First-principles data

tetragonal F4Na2O2Te (P42/mnm); r2SCAN+rVV10; shear modulus G 18 GPa; Young's modulus 48 GPa
GdHf16(PN4)(CN2)9N14 (P3); r2SCAN meta-GGA; calculated density 7.82 g/cm^3; E_hull (compound itself excluded from the hull) 17 meV atom⁻¹; cohesive energy of the solid 6.80 eV atom⁻¹